Calculated properties

Within r²SCAN, AlZn17Ca in R3m is found to have an intensity reflection coefficient at 450 nm of 78 %, an intensity reflection coefficient at 550 nm of 78 %, an intensity reflection coefficient at 633 nm of 76 % and an intensity reflection coefficient at 650 nm of 76 %.